Simulation summary

We ran DFT (PBEsol) on a neutral In vacancy (14-fold site) in Mg2Pd4In3 (P-3m1) (36-atom cell, from the pure elements) and found that its E_f is 0.6 eV.

We ran DFT (PBEsol) on a neutral vacant Pt site (Va_Pt) (site 3 of 4) in Pt9Sc2Y (No. 123) (24-site supercell, all Δμ = 0 relative to the elemental phases) and found that its E_f is 2.5 eV.